δ-Y2S3 (P21/m): calculated and measured properties

Formation energy
- measured: -1180 kJ/mol, or -2.446 eV/atom (formation enthalpy, 298 K)
- calculated, optB86b-vdW: -2.224 eV/atom
- calculated, BLYP: -2.21 eV/atom
- calculated, DFT-PBE: -2.113 eV/atom
- calculated, BEEF-vdW: -2.155 eV/atom
- calculated, DFT-r2SCAN: -2.399 eV/atom
- calculated, vdW-DF2: -2.31 eV/atom
- calculated, vdW-DF-cx: -2.209 eV/atom
- calculated, HSE06+D3: -2.43 eV/atom
- calculated, PBE0: -2.342 eV/atom
- calculated, DFT-HSE06: -2.328 eV/atom
- calculated, r²SCAN+rVV10: -2.417 eV/atom
- calculated, DFT (LDA): -2.196 eV/atom
- calculated, HSEsol: -2.368 eV/atom
- calculated, DFT-PBEsol: -2.148 eV/atom

Density
- measured: 3.87 g/cm³ (monoclinic, theoretical density)
- measured: 3.82 g/cm³
- measured: 3.86 g/cm³ (monoclinic)
- measured: 3.91 g/cm³ (monoclinic)
- calculated, DFT-r2SCAN: 3.8 g/cm³
- calculated, r²SCAN+rVV10: 3.85 g/cm³